First-principles data

| Crystal | Case | Theory | Remark | Result |
|---|---|---|---|---|
| splitting of chemisorbed SiH₃OCH(CH₃)₂ into adsorbed SiH₂OCH(CH₃)₂ and a hydrogen adatom on Si-terminated C54-type TiSi₂(111) | - | harmonic transition-state theory on RPBE//rev-vdW-DF2 | the reactant is unbound in this method, so this means little | log10 of the forward rate constant in s⁻¹ (200 °C) 11.2; log10 of the forward rate constant in s⁻¹ (300 °C) 11.4; log10 of the forward rate constant in s⁻¹ (400 °C) 11.6 |
| decomposition of surface-bound Rh(cyclo-CCHCHCHCH)(CH₂CHCHCH₂) to adsorbed Rh(CH₂CHCHCH₂) and adsorbed cyclo-CCHCHCHCH on rhodium (211) | - | harmonic transition-state theory on RPBE//rev-vdW-DF2 | no saddle, and the path may rise further | log10 of the forward rate constant in s⁻¹ (200 °C) 7.7; log10 of the forward rate constant in s⁻¹ (300 °C) 8.6; log10 of the forward rate constant in s⁻¹ (400 °C) 9.2; log10 of the backward rate constant in s⁻¹ (300 °C, per site at unit coverages) 8.3 |
| elementary step CH₂C(CH)CH₂* → CH₂CCH₂* + CH* on IrAl(110) with mixed Al/Ir termination | - | harmonic transition-state theory on optB88-vdW//rev-vdW-DF2 | the same calculation in rev-vdW-DF2 missed its lab check on barriers | log10 of the forward rate constant in s⁻¹ (200 °C) 7.0; log10 of the forward rate constant in s⁻¹ (300 °C) 8.2; log10 of the forward rate constant in s⁻¹ (400 °C) 9.0; log10 of the backward rate constant in s⁻¹ (300 °C, per site at unit coverages) 8.9 |
| the reaction SiClI2* → SiI2* + Cl* on Si-terminated PtSi(011) (axes b < a < c) | - | harmonic transition-state theory on RPBE//rev-vdW-DF2 | a bond is so stretched that an adsorbate may be little more than its pieces; an earlier saddle may be higher; further bonds break past the saddle | log10 of the forward rate constant in s⁻¹ (200 °C) 11.6; log10 of the forward rate constant in s⁻¹ (300 °C) 11.8; log10 of the forward rate constant in s⁻¹ (400 °C) 11.9 |
| cyclo[CH(SiI₂)CHCHCHCH](ads) → C5H5(ads) + SiI₂(ads) over Si-terminated TaSi₂ (10-12) | - | harmonic transition-state theory on optB88-vdW//rev-vdW-DF2 | the same calculation in rev-vdW-DF2 missed its lab check on barriers | log10 of the forward rate constant in s⁻¹ (200 °C) 2.0; log10 of the forward rate constant in s⁻¹ (300 °C) 4.0; log10 of the forward rate constant in s⁻¹ (400 °C) 5.5; log10 of the backward rate constant in s⁻¹ (300 °C, per site at unit coverages) 6.4 |
| AlFI* → AlI* + F* on Al/Ni-terminated NiAl(110) | - | harmonic transition-state theory on r²SCAN+rVV10//rev-vdW-DF2 | the same calculation in rev-vdW-DF2 missed its lab check on barriers | log10 of the forward rate constant in s⁻¹ (200 °C) 3.7; log10 of the forward rate constant in s⁻¹ (300 °C) 5.3; log10 of the forward rate constant in s⁻¹ (400 °C) 6.5; log10 of the backward rate constant in s⁻¹ (300 °C, per site at unit coverages) 12.0 |
| the reaction Mo(cyclo[CCHCHCHCH])(Cp)* → Mo(Cp)* + cyclo[CCHCHCHCH]* on Mo(111) | - | harmonic transition-state theory on r²SCAN+rVV10//rev-vdW-DF2 | the same calculation in rev-vdW-DF2 missed its lab check on barriers | log10 of the forward rate constant in s⁻¹ (200 °C) 5.6; log10 of the forward rate constant in s⁻¹ (300 °C) 7.0; log10 of the forward rate constant in s⁻¹ (400 °C) 7.9; log10 of the backward rate constant in s⁻¹ (300 °C, per site at unit coverages) 1.8 |
| the reaction Cu(hfac)(vtms)* → Cu(CF3C(O)CC(CF3)O)(vtms)* + H* on Al-terminated θ-CuAl2(001) | hfac: hexafluoroacetylacetonate, vtms: vinyltrimethylsilane, SiC5H12 | harmonic transition-state theory on optB88-vdW//rev-vdW-DF2 | the same calculation in rev-vdW-DF2 missed its lab check on barriers; it probably has a faster way to split | log10 of the forward rate constant in s⁻¹ (200 °C) -3.1; log10 of the forward rate constant in s⁻¹ (300 °C) -0.3; log10 of the forward rate constant in s⁻¹ (400 °C) 1.7; log10 of the backward rate constant in s⁻¹ (300 °C, per site at unit coverages) 0.9; log10 of the reaction probability per collision from the gas (300 °C) 0.0 |
| adsorbed SiH₄ + adsorbed F → adsorbed SiH₃ + adsorbed HF on Si-terminated Mo₃Si(110) | - | harmonic transition-state theory on r²SCAN+rVV10//rev-vdW-DF2 | the same calculation in rev-vdW-DF2 missed its lab check on barriers | log10 of the forward rate constant in s⁻¹ (200 °C, per site at unit coverages) -5.5; log10 of the forward rate constant in s⁻¹ (300 °C, per site at unit coverages) -2.2; log10 of the forward rate constant in s⁻¹ (400 °C, per site at unit coverages) 0.1; log10 of the backward rate constant in s⁻¹ (300 °C, per site at unit coverages) 6.3 |
| the reaction CH3C(CH2)CH2* → CH3C(CH)CH2* + H* on N/Ti-terminated TiN(100) | - | harmonic transition-state theory on optB88-vdW//rev-vdW-DF2 | the same calculation in rev-vdW-DF2 missed its lab check on barriers | log10 of the forward rate constant in s⁻¹ (200 °C) -7.4; log10 of the forward rate constant in s⁻¹ (300 °C) -3.9; log10 of the forward rate constant in s⁻¹ (400 °C) -1.3; log10 of the backward rate constant in s⁻¹ (300 °C, per site at unit coverages) 8.9 |
| the reaction Rh(PF3)2* → Rh(PF3)* + PF3* on Al/Rh-terminated RhAl(110) | - | harmonic transition-state theory on rev-vdW-DF2 | this method missed its lab check on barriers; an earlier saddle may be higher | log10 of the forward rate constant in s⁻¹ (200 °C) 6.0; log10 of the forward rate constant in s⁻¹ (300 °C) 7.1; log10 of the forward rate constant in s⁻¹ (400 °C) 7.9; log10 of the backward rate constant in s⁻¹ (300 °C, per site at unit coverages) 7.4 |
| surface reaction AlH(CH₃)₂Cl* + Ti(CH₃)Cl₂* → Ti(CH₃)₂Cl₂* + AlH(CH₃)Cl* on the Al-terminated γ-TiAl(110) surface | - | harmonic transition-state theory on rev-vdW-DF2 | this method missed its lab check on barriers; a bond is so stretched that an adsorbate may be little more than its pieces; close to its periodic image, so may depend on the cell's size; a lower path, on which other bonds change too, may exist; the barrier may be far too high, as the path may not begin at the reactant's lowest pose; only an estimate, as no saddle converged | log10 of the forward rate constant in s⁻¹ (200 °C, per site at unit coverages) 4.9; log10 of the forward rate constant in s⁻¹ (300 °C, per site at unit coverages) 6.3; log10 of the forward rate constant in s⁻¹ (400 °C, per site at unit coverages) 7.3 |
| Si₃H₈* → SiH₃SiHSiH₃* + H* on Si-precovered Ni/Si-terminated NiSi(111) (2.6 Si/nm²) | supercell area of 1.16 nm² | harmonic transition-state theory on r²SCAN+rVV10//rev-vdW-DF2 | the same calculation in rev-vdW-DF2 missed its lab check on clean surfaces' barriers | log10 of the forward rate constant in s⁻¹ (200 °C) 9.9; log10 of the forward rate constant in s⁻¹ (300 °C) 10.2; log10 of the forward rate constant in s⁻¹ (400 °C) 10.4; log10 of the backward rate constant in s⁻¹ (300 °C, per site at unit coverages) 2.1; log10 of the reaction probability per collision from the gas (300 °C) -2.2 |
| acac_ad + CH₃CH₂OH_ad → Hacac_ad + CH₃CH₂O_ad on the (0001) surface of Ru | Hacac: acetylacetone (enol), acac: acetylacetonate | harmonic transition-state theory on RPBE//rev-vdW-DF2 | - | log10 of the forward rate constant in s⁻¹ (200 °C, per site at unit coverages) 11.7; log10 of the forward rate constant in s⁻¹ (300 °C, per site at unit coverages) 11.8; log10 of the forward rate constant in s⁻¹ (400 °C, per site at unit coverages) 11.9; log10 of the backward rate constant in s⁻¹ (300 °C, per site at unit coverages) 11.8 |
| bond scission in SiFI* yielding SiI* + F* on hexagonal MoSi₂(10-11) terminated by Si atoms | - | harmonic transition-state theory on r²SCAN+rVV10//rev-vdW-DF2 | the same calculation in rev-vdW-DF2 missed its lab check on barriers; the surface itself rearranges | log10 of the forward rate constant in s⁻¹ (200 °C) 6.6; log10 of the forward rate constant in s⁻¹ (300 °C) 7.6; log10 of the forward rate constant in s⁻¹ (400 °C) 8.3 |
| *CHNH₂ → *CHNH + *H over Ni(111) | - | harmonic transition-state theory on optB88-vdW//rev-vdW-DF2 | the same calculation in rev-vdW-DF2 missed its lab check on barriers | log10 of the forward rate constant in s⁻¹ (200 °C) 5.5; log10 of the forward rate constant in s⁻¹ (300 °C) 6.9; log10 of the forward rate constant in s⁻¹ (400 °C) 7.9; log10 of the backward rate constant in s⁻¹ (300 °C, per site at unit coverages) 3.0 |